Simulation summary

formula; symmetry; system; theory; remark; result
Be1 Cu2 Si1 Te4; I-42m; -; HSEsol; without LO-TO splitting; highest zone-center phonon 483 cm-1
Mg1 N2 Zn2; P-3m1; -; r2SCAN meta-GGA; -; bulk modulus 144 GPa
B2 Co1 Re1 W1; Imm2; spin-orbit: if heavy; the bands' velocities (r²SCAN, with PBEsol's spin-orbit correction); -; plasma energy in r2SCAN, with any correction for spin-orbit coupling 3.39 eV
Sn4Se4Br; I4/m; -; r²SCAN+rVV10; -; contrast of the reflectance between polarisations at 633 nm 15 points
Co1 La3 Zn1; Pmc2₁; -; r2SCAN meta-GGA; -; magnetic moment 0.01 μB/atom
Zn5Se4S; R3m; -; r2SCAN meta-GGA; -; "lattice thermal conductivity along a at 300 K by the Boltzmann equation in r2SCAN 15.65 W/(m K); lattice thermal conductivity along b at 300 K by the Boltzmann equation in r2SCAN 15.65 W/(m K); lattice thermal conductivity along c at 300 K by the Boltzmann equation in r2SCAN 13.37 W/(m K); free path beyond which half of the heat is carried at 300 K by the Boltzmann equation in r2SCAN 216.9 nm; mean lattice thermal conductivity with one isotope of each element at 300 K by the Boltzmann equation in r2SCAN 15.51 W/(m K); share of the heat-carrying phonons' scattering that is by four-phonon collisions at 300 K by the Boltzmann equation in r2SCAN 14.0 %"
Cd3 O4 Zn1; Pmn2₁; start: HSE06; G0W0 from HSE06 (with r²SCAN's spin-orbit coupling added); -; "least direct gap by G0W0 from HSE06 with spin-orbit coupling 1.86 eV; excess of the least direct gap over the band gap by G0W0 from HSE06 with spin-orbit coupling 0.00 eV"
F1 O7 Ta3; Cmmm; -; HSE06 hybrid DFT; -; theoretical least direct gap 3.41 eV